Compound; System; Functional; Remark; Thermodynamic transition level +1/0 above the valence band edge for -2% biaxial strain on (001), in the most stable defect orientation [eV]; Thermodynamic transition level +1/0 above the valence band edge for +2% biaxial strain on (001), in the most stable defect orientation [eV]
Si; complex of iron at an interstitial site and a boron substitutional, ground-state configuration in each charge state; HSE06; a charge isn't stable at this strain; -0.046; -0.036